Computed values

N3 W1 Y1 (space group C2/c, No. 15), n-type carriers | r2SCAN with spin–orbit coupling | Seebeck coefficient S at T = 600 K and doping concentration 1e+18 cm⁻³: -753 uV/K | Seebeck coefficient S at T = 600 K and doping concentration 1e+19 cm⁻³: -555 uV/K | Seebeck coefficient S at T = 600 K and doping concentration 1e+20 cm⁻³: -357 uV/K | Seebeck coefficient S at T = 600 K and doping concentration 1e+21 cm⁻³: -165 uV/K